We ran DFT-r2SCAN on the (21-30) surface plane of intermetallic MgCu2Be3 in No. 191 and found that its surface energy per unit area is 1.91 J/m^2.
When BaNb2O3 (barium niobium oxide) in No. 63 is calculated with DFT-r2SCAN, the average volume per atom is 15.1 Å^3/atom.
When calcium hafnium oxide in No. 148 is calculated with DFT-HSE06, the computed minimum direct energy gap is 6.74 eV.
When InAl3P4 (indium aluminum phosphide) in No. 215 is calculated with a search for surface states (r2SCAN), the computed in-gap extent of unoccupied surface states below the bulk CBM is 0.46 eV, the computed band gap narrowing due to occupied surface states is 0.02 eV and the computed combined extension of occupied and unoccupied surface states into the gap is 0.48 eV.
We ran DFT-r2SCAN on the (331) surface plane of intermetallic Cu2NiAl in No. 216 (no spin) and found that its surface energy per unit area is 1.92 J/m^2.
We ran r2SCAN0 on Ba26YO26N in No. 107 and found that its formation enthalpy is -2.70 eV atom⁻¹.
When CsHS4 in P1 is calculated with DFT-HSE06, the computed minimum direct energy gap is 2.98 eV and the computed band-gap energy (incl. SOC) is 2.78 eV.
When Th3C2Bi2 in No. 166 is calculated with r2SCAN+D4, the formation enthalpy is -0.38 eV atom⁻¹.
We ran DFT-r2SCAN on intermetallic TiRh3Al2 in No. 67 and found that its ρ is 8.25 g/cm3, its formation energy with respect to competing phases is 13 meV atom⁻¹, its cohesive energy E_c is 5.79 eV atom⁻¹ and its D(E_F) is 0.36 per eV per atom.
We ran DFT-r2SCAN on W3Se5S in No. 36 and found that its computed bandgap is 1.27 eV.
We ran DFT-r2SCAN on Mo2ReIr2B3 (molybdenum rhenium iridium boride) in No. 160 and found that its average volume per atom is 12.3 Å^3/atom.
When intermetallic Ti4CuGa11 in No. 139 is calculated with DFT-r2SCAN, the computed bandgap is 0.00 eV.